## Mg4In3Al (#123)
DFT (r2SCAN) results
wavelength (dip in reflectance): 670 nm
reflectance (dip in reflectance): 72 %

## Sn2VBr6 (#14)
hybrid DFT (HSE06) results
sizes of the largest moments within atomic spheres (V): 2.57 μB

## CuMg30MnO32 (#123)
r²SCAN+U results
electron mass (in the ab plane): 46 m_e
electron mass (along c): 0.34 m_e

## NpNBr (#166)
hybrid DFT (HSE06) results
calculated least direct gap: 1.80 eV

## full-Heusler YPd2Sn
DFT (r2SCAN) results
plasma frequency: 4.65 eV
rms Fermi velocity: 5.94 ×10⁵ m/s
resistivity times mean free path: 14.2 ×10⁻¹⁶ Ω m²

## RbNaInCl3 (#11)
r²SCAN+rVV10 results
electron mass (along b): 0.71 m_e
electron mass (normal to the bc plane): 0.99 m_e
electron mass (along c): 3.7 m_e

## RbTlF4 (Pbcm)
r²SCAN shifted to the HSE06 gap results
onset of direct absorption at 1 per μm: 5.26 eV
calculated onset above band gap: 0.72 eV
onset of direct absorption at 10 per μm: 5.85 eV
direct absorption at 589 nm: 0.00 per μm
efficiency of an ideal solar cell 0.5 μm thick by direct absorption: 0.0 %

## CsIn4Cl5 (#12)
r²SCAN+rVV10 results
mean Bader basin volume (Cs): 39.0 Å³
mean Bader basin volume (In): 31.4 Å³
mean Bader basin volume (Cl): 33.6 Å³

## AcZnSnH (P3m1)
DFT (r2SCAN) results
electrons per atom (filled shells, Sn 5s): 1.4
band centre from the valence band top (filled shells, Sn 5s): -7.61 eV
electrons per atom (filled shells, Sn 5p): 3.4
band centre from the valence band top (filled shells, Sn 5p): -2.19 eV
electrons per atom (filled shells, H 1s): 1.2
band centre from the valence band top (filled shells, H 1s): -4.85 eV

## ScHfPdAu (#216)
DFT (r2SCAN) results
states at the Fermi level per eV per atom of its element (Sc 3d): 0.85
states at the Fermi level per eV per atom of its element (Hf 5d): 1.18
states at the Fermi level per eV per atom of its element (Pd 4d): 0.22
states at the Fermi level per eV per atom of its element (Au 5d): 0.12

## Mo3PdN (#221)
DFT (r2SCAN) results
formation energy: -0.14 eV/atom

## PaI4 (#15)
r²SCAN+rVV10 results
sizes of spin moments (with spin-orbit coupling, Pa): 0.93 μB

## Y2Pd3AgGe4 (P-4m2)
DFT (r2SCAN) results
shear modulus: 27.1 GPa
Young's modulus: 75.6 GPa
Poisson ratio: 0.39
density: 7.97 g/cm³
hydrostatic bulk modulus: 117 GPa
universal anisotropy index: 0.52

## EuOsRhB2 (#22)
DFT (r2SCAN) results
mean Bader charge (Eu): 1.46 e
mean Bader charge (Os): -0.63 e
mean Bader charge (Rh): -0.51 e
mean Bader charge (B): -0.16 e

## Ti6ZnSn (#187)
DFT (r2SCAN) results
colour CIELAB (L*): 79
colour CIELAB (a*): 1
colour CIELAB (b*): 4
colour CIELAB (C*): 4

## Co2Ni2Ir (#12)
DFT (r2SCAN) results
absorption of a small sphere in water (400 to 700 nm): 11 μm²/μm³
absorption of a small sphere in water (700 to 1350 nm): 3.3 μm²/μm³

## Ta6NbAl (#65)
DFT (r2SCAN) results
formation energy: -0.07 eV/atom

## Cm6TeO12 (R-3)
hybrid DFT (HSE06) results
calculated least direct gap: 3.19 eV
calculated band gap with spin-orbit coupling: 2.72 eV

## Na2AgPaCl8 (#10)
r²SCAN+rVV10 results
band centre from the valence band top (filled shells, Cl 3p): -3.08 eV

## Mg4Zn3 (#191)
DFT (r2SCAN) results
nearest neighbours (Zn–Zn): 2.57 Å
nearest neighbours (Mg–Mg): 2.80 Å

## Ni2RhGe (P4/mmm)
r²SCAN with spin–orbit coupling results
orbital moments (spins along c, Ni): 0.027 μB
orbital moments (spins along c, Rh): 0.006 μB
orbital moments (spins along a, Ni): 0.023 μB
orbital moments (spins along a, Rh): 0.005 μB

## tetragonal chalcocite (Cu2S)
DFT (r2SCAN) results
hole mass (in the ab plane): 1.8 m_e
hole mass (along c): 2.0 m_e
experimental value: Cu2S (α, orthorhombic): hole mass 1.8 m_e; Cu2S (γ): hole mass 1.7 m_e (300 K)

## BaSrHfNbO6 (#216)
DFT (r2SCAN) results
hydrostatic bulk modulus: 177 GPa

## Y6Ag2In (#71)
DFT (r2SCAN) results
mean Bader charge (Y): 1.10 e
mean Bader charge (Ag): -2.08 e
mean Bader charge (In): -2.47 e

## CaAlSi (I41md)
DFT (r2SCAN) results
unscreened plasma energy of free electrons: 3.98 eV
least unscreened plasma energy over polarisations: 3.60 eV
lowest plasmon: 14.08 eV
sunlight absorbed by an opaque piece: 55 %
daylight through a 10 nm film: 37 %
width of hyperbolic range: 0.00 eV

## Ba2EuNbO6 (#225)
hybrid DFT (HSE06) results
calculated band gap: 3.75 eV

## C12H12N10O10S2Zn (#2)
r²SCAN+rVV10 results
electrons per atom (filled shells, N 2p): 3.1
band centre from the valence band top (filled shells, N 2p): -5.51 eV
electrons per atom (filled shells, H 1s): 0.7
band centre from the valence band top (filled shells, H 1s): -6.78 eV
electrons per atom (filled shells, S 3p): 1.3
band centre from the valence band top (filled shells, S 3p): -8.37 eV

## Y8Zn2In (#12)
DFT (r2SCAN) results
absorption of a small sphere in water (400 to 700 nm): 19 μm²/μm³
absorption of a small sphere in water (700 to 1350 nm): 5.3 μm²/μm³

## PbZrO3 (#62)
DFT (r2SCAN) results
calculated least direct gap slope with log volume: -1.43 eV
hydrostatic bulk modulus: 163 GPa
experimental value: PbZrO3 (Pbam): bulk modulus 102 GPa

## CaNi2Al3 (#191)
DFT (r2SCAN) results
volume: 16.1 Å³/atom

## SrEuMgWO6 (F-43m)
DFT (r2SCAN) results
other spins edge below the valence band top: 3.04 eV
other spins edge above the conduction band bottom: 0.01 eV

## YCu3Te3 (#148)
DFT (r2SCAN) results
electron mass (in the ab plane): 0.64 m_e
electron mass (along c): 0.98 m_e